Computed values

Cu at the Σ3 (112)[1-10] symmetric tilt grain boundary of bcc W, one solute atom per 0.74 nm² by r²SCAN (remark: not checked against measurements) → free-surface segregation energy from a substitutional site in bulk W (negative if bound) (solute at its most stable site on either fracture surface) -1.70 eV